Simulation summary

Compound, Symmetry, System, Functional, Remark, Result
monoclinic ZrO2, P21/c, "Si on Zr's site next to Ti on Zr's site, charge 0, atom: Ti with 7 O at 1.87 to 2.38 Å and 1 Si at 2.87 Å, part of the defect", HSE06 ΔSCF on r²SCAN geometries, "such values missed their lab check, which had only other elements", Ti 2p core-level binding energy shift relative to substitutional Ti on the Zr site in charge state 0 0.04 eV
2H-molybdenum disulphide, "P6_3/mmc, hexagonal", "complex formed by a substitutional chlorine impurity at the sulfur site and a substitutional titanium impurity at the molybdenum site, 2H polytype, at the measured lattice, charge -1, atom: Ti with 5 S at 2.39 to 2.40 Å and 1 Cl at 2.47 Å, part of the defect", HSE06 ΔSCF on r²SCAN geometries, "such values missed their lab check, which had only other elements", Ti 2p core-level binding energy shift relative to substitutional Ti on the Mo site in charge state -2 0.64 eV